formula & symmetry & functional & real permittivity ε′ at 633 nm & Im(ε) at 633 nm \\
\hline
Y5Zn2Sb & I4/mcm & r²SCAN & -2.6 & 12 \\
tetragonal PrRuGe & P4/nmm & r²SCAN & 8.6 & 17 \\
Y2PtGe3 & Fmmm & r²SCAN & 5.4 & 26 \\
tetragonal ZrW$_{4}$Mo$_{5}$ & P4/mmm & r²SCAN & -6.1 & 30 \\
tetragonal Ni$_{5}$RhPt$_{4}$ & P4/mmm & r²SCAN & -17 & 24 \\
tetragonal La$_{5}$NiAg$_{4}$ & P4/mmm & r²SCAN & -2.7 & 14 \\
tetragonal MgNi$_{5}$P & P4/mmm & r²SCAN & -9.5 & 23 \\
rhombohedral TiWC$_{2}$ & R$\bar{3}$m & r²SCAN & -1.6 & 11 \\
tetragonal TiCrPt$_{6}$ & P4/mmm & r²SCAN & -0.89 & 32 \\
orthorhombic Ti$_{6}$TaIr$_{5}$ & Cmmm & r²SCAN & -6.4 & 36 \\
orthorhombic Ca$_{2}$Pd$_{4}$Sb$_{3}$ & Cmce & r²SCAN & -3.0 & 11 \\
cubic NiGaSi & F$\bar{4}$3m & r²SCAN & 0.80 & 6.1 \\
monoclinic YZrTaN$_{3}$ & P2$_{1}$/m & r²SCAN & 3.0 & 8.3 \\
orthorhombic Ba$_{4}$Pt$_{3}$Cu & Pmm2 & r²SCAN & 4.4 & 11 \\
monoclinic Ca$_{2}$Pt$_{2}$ZnIn$_{3}$ & Cm & r²SCAN & -4.6 & 14 \\
tetragonal Mg$_{4}$Ag & I4/mmm & r²SCAN & -32 & 16 \\